1. monoclinic Co4Al5Si (C2/m, monoclinic): DFT (r2SCAN) atomic volume 13.0 Å³/atom
2. monoclinic Hf2Ti3Ga4 (P2_1/c, monoclinic): DFT (r2SCAN) magnetization M 0.00 μB per atom